r²SCAN+rVV10 run on methylated a-SiO2 slab modeling SiOCH, bearing 2.8 Si-CH3 groups and 1.4 OH groups per nm², reaction O-H* + Ru(acac)2(CO)2 → O-Ru(acac)(CO)2* + Hacac (Ru(acac)2(CO)2 = bis(acetylacetonato)dicarbonylruthenium) at a full inhibitor layer of (dimethylamino)trimethylsilane (bound by SiMe3(NMe2) + H* → SiC3H9* + C2H7N; 0.7 per nm²), 1.45 nm² supercell (remark: not checked against measurements; from a constrained structure, not a true saddle; one patch of a glass that a learned potential made; the slab may have a lower form; the top may be a constrained point on the way into the layer) finished: energy of the transition state with respect to the separated reactants = 0.78 eV, ETS(inhibited) − ETS(uninhibited), each at its best site = 0.48 eV
ωB97M-V//r²SCAN+rVV10 run on a-Al2O3 with a surface OH coverage of 7.2 per nm², reaction [C6H5N]H* + ZnEt2 → [C6H5N]ZnEt* + C2H6 (ZnEt2 = diethylzinc) at a full inhibitor layer of aniline (bound by aniline + OH* → C6H6N* + H2O; 4.5 per nm²), less one molecule per cell,, 1.11 nm² supercell (remark: not checked against measurements; an unconfirmed saddle; one patch of a glass that a learned potential made; the slab has a lower form) finished: energy of the transition state with respect to the separated reactants = 0.83 eV